crystal, case, theory, remark, net growth per cycle (GPC) of Ni at 100 °C [atoms/nm²], net growth per cycle (GPC) of Si at 100 °C [atoms/nm²], net growth per cycle (GPC) of Ni at 200 °C [atoms/nm²], net growth per cycle (GPC) of Si at 200 °C [atoms/nm²], net growth per cycle (GPC) of Ni at 300 °C [atoms/nm²], net growth per cycle (GPC) of Si at 300 °C [atoms/nm²]
"thermal ALD of NiSi on Ni/Si-terminated NiSi(010) (axes b < a < c) from Ni(dmap)2, then SiH4, then H2", "doses: 10 Pa for 2 s then 100 Pa for 10 s then 100 Pa for 10 s, with 5 s purges, dmap: 1-dimethylamino-2-propoxide", a mean-field microkinetic model on rev-vdW-DF2 (worse than guessing on published processes), "this model missed its lab check; growth from the precursor alone may be false; the precursor already loosens a ligand as it lands; the model has no sink for the precursor's carbon, so any that stays limits growth; saturation is unsure, as dense layers rebuild the surface; by-products leave only because the model's crowding weakens their binding; unlimited, CVD-like growth from an endless supply of gas, off the film's composition, with solid C favoured; the amount may depend on the film's assumed reach", 42, 84, 49, 99, 71, 140